Computed values

When thortveitite-type In2Ge2O7 (space group #12) (+3% biaxial strain in the (001) plane) is calculated with PBEsol, the energy relative to the unstrained cell is 12.08 meV/atom and the mean in-plane stress, positive in tension is 5.060 GPa. When a free-standing 2D crystal of WS2 (-2% biaxial strain in its plane) is calculated with PBEsol, the energy relative to the unstrained cell is 14.37 meV/atom and the mean in-plane stress, positive in tension is -4.044 N/m. When FePI (space group #31) (-2% uniaxial strain along [010]) is calculated with MACE-MPA-0 (machine-learned potential) (remark: doubtful: it relaxed to a cell whose proportions differ from the given one's by over 8%), the energy relative to the unstrained cell is 1.835 meV/atom and the uniaxial stress, positive in tension is -1.500 GPa. We ran PET-OMat-S (machine-learned potential) on NaLiTa2O4 (space group P-3m1) (+1.6% biaxial strain in the (0001) plane, other dimensions held) and found that its energy relative to the unstrained cell is 8.341 meV/atom and its mean in-plane stress, positive in tension is 7.671 GPa.